Computed values

CH3NC(CH3)NCH2(a) → CH3NC(CH3)NCH(a) + H(a) on the Co(0001) facet; rev-vdW-DF2 (remark: this method missed its lab check); Ea from the adsorbed reactant 0.30 eV; transition-state energy relative to the gas-phase reactant -2.21 eV
Rh(CH2CHCH2)(CO)* dissociation into Rh(CH2CHCH2)* and CO* on the Al/Rh-terminated RhAl(110) surface; r2SCAN+rVV10//rev-vdW-DF2 (remark: the same calculation in rev-vdW-DF2 missed its lab check); Ea from the adsorbed reactant 0.63 eV
the reaction H2* → 2 H* on Mo(111); r2SCAN+rVV10//rev-vdW-DF2 (remark: the same calculation in rev-vdW-DF2 missed its lab check); Ea from the adsorbed reactant 0.07 eV; transition-state energy relative to the gas-phase reactant -0.23 eV
CH2C(C)OH(a) → CHC(C)OH(a) + H(a) on the Cu(111) facet; rev-vdW-DF2 (remark: this method missed its lab check); Ea from the adsorbed reactant 1.39 eV
CH3C(O)O(a) → CH3CO(a) + O(a) on the Ir(111) facet; optB88-vdW//rev-vdW-DF2 (remark: the same calculation in rev-vdW-DF2 missed its lab check); Ea from the adsorbed reactant 1.41 eV
the reaction Ru(Me-amd)2(CO)2* → Ru(CH3NC(CH3)NCH2)(Me-amd)(CO)2* + H* on Ru(0001) precovered with 5.0 H per nm², 1.59 nm² cell, Me-amd: N,N'-dimethylacetamidinate; r2SCAN+rVV10//rev-vdW-DF2 (remark: the same calculation in rev-vdW-DF2 missed its lab check on clean surfaces' barriers; the search may have missed a lower arrangement of the layer); Ea from the adsorbed reactant 0.69 eV; transition-state energy relative to the gas-phase reactant -3.58 eV; ΔΔE_TS (covered − clean, each vs. gas phase) 0.06 eV
reaction CN* → C* + N* on Si-terminated IrSi(011) (axes b < a < c); RPBE//rev-vdW-DF2 (remark: the barrier may be too low, as DFT didn't follow the whole path); Ea from the adsorbed reactant 3.07 eV
the reaction Ru(CH3C(O)CC(CH3)O)(acac)2* → Ru(acac)2* + CH3C(O)CC(CH3)O* on Ru/Si-terminated CsCl-type RuSi(110), acac: acetylacetonate; r2SCAN+rVV10//rev-vdW-DF2 (remark: the same calculation in rev-vdW-DF2 missed its lab check); Ea from the adsorbed reactant 0.41 eV
reaction SiHOC(CH3)(CHC(CH3)(O))* → acac* + SiH* on Ni/Si-terminated NiSi(010) (axes b < a < c), acac: acetylacetonate; optB88-vdW//rev-vdW-DF2 (remark: the same calculation in rev-vdW-DF2 missed its lab check); Ea from the adsorbed reactant 0.07 eV
the reaction C6H6* → cyclo[CCHCHCHCHCH]* + H* on Ni(111); rev-vdW-DF2 (remark: this method missed its lab check); Ea from the adsorbed reactant 1.28 eV; transition-state energy relative to the gas-phase reactant -0.51 eV
reaction SiCl* → Cl* + Si* on Sc/Si-terminated ScSi(010) (axes c < a < b); r2SCAN+rVV10//rev-vdW-DF2 (remark: the same calculation in rev-vdW-DF2 missed its lab check; a bond is so stretched that an adsorbate may be little more than its pieces; the top lies below the separated reactants or products); Ea from the adsorbed reactant -0.02 eV
the reaction HCO* → CO* + H* on Rh(211); optB88-vdW//rev-vdW-DF2 (remark: the same calculation in rev-vdW-DF2 missed its lab check); Ea from the adsorbed reactant 0.11 eV